First-principles data

We ran r2SCAN+rVV10 on the band of the O-H stretch of weakly hydrogen-bonded OH bonded to Si (one mode per cell) at the reacting site before the step O-HfCl3* + NH3 → O-HfCl2(NH2)* + HCl (earlier: HfCl4 binds at O-H and loses Cl as HCl) on α-cristobalite SiO2(101) slab bearing 4.9 single silanols (≡Si-OH) per square nanometer of surface (1.6 nm² cell) (remark: not checked against measurements) and found that its infrared intensity (per cell, field normal to the surface) is 2.7 km/mol.